DFT results

Crystal, Symmetry, Functional, Remark, E_form [eV per atom]
Sr2IrRuFe2Si4, "C222, orthorhombic", DFT-PBEsol, -, -0.60
titanium silver fluoride TiAgF6, "P-1, triclinic", hybrid DFT (HSE06), -, -2.68
Cs2HfCl6, Fm-3m, AM05, doubtful: it includes the strain energy of another functional's geometry, -1.99
tantalum gallium germanide Ta2GaGe, "R3m, rhombohedral", hybrid DFT (HSE06), -, -0.11
sodium ruthenium oxide NaRuO3, "P21/m, monoclinic", hybrid DFT (HSE06), doubtful: it includes the strain energy of another functional's geometry, -1.15
TiSnS3Se, "Cm, monoclinic", r2SCAN+rVV10, -, -0.97
magnesium beryllium selenide Mg3BeSe4, "P-43m, cubic", DFT (r2SCAN), -, -1.29
MgZn3TeS2Se, "Amm2, orthorhombic", r2SCAN+rVV10, -, -0.92
Cd2Si2P3Sb, "C2, monoclinic", r2SCAN+rVV10, doubtful: it includes the strain energy of another functional's geometry, -0.15
V3TaRu2, P4/mmm, PET-OMAD-S (machine-learned potential), -, -0.20
titanium niobium silicide TiNb2Si6, "C222, orthorhombic", BEEF-vdW, -, -0.54
LuScTa2O8, I-4m2, DFT (r2SCAN), -, -3.31
barium cadmium telluride BaCd3Te4, "P4/mmm, tetragonal", r2SCAN+D4, -, -0.70
Cs2OsO2F4, "C2/m, monoclinic", SevenNet-l3i5+D3(BJ) (machine-learned potential), -, -2.09
barium strontium zirconium oxide Ba4Sr2ZrO8, "I4/mmm, tetragonal", DFT-PBEsol, -, -2.85
intermetallic BaSrLa2Au8, "Immm, orthorhombic", vdW-DF3-opt2, -, -0.78
potassium lithium magnesium telluride KLiMgTe2, "I-4m2, tetragonal", DFT (r2SCAN), -, -1.22
Cs2Rb2HFBr2, P2/m, DFT-PBEsol, -, -1.61
InSiCN, P3m1, DFT-PBEsol, -, -0.10
lutetium carbide Lu3C2, "P-3m1, trigonal", MACE-MPA-0 (machine-learned potential), -, -0.44
intermetallic BaNi3Zn2, "P6/mmm, hexagonal", rev-vdW-DF2, -, -0.19
intermetallic Zr2CuAl2, "P4/mbm, tetragonal", DFT (r2SCAN), -, -0.41
K2CdSiS4, "I-42m, tetragonal", RPA@r2SCAN, -, -1.23
indium aluminum arsenide In5AlAs6, "R3, rhombohedral", DFT-PBEsol, -, -0.22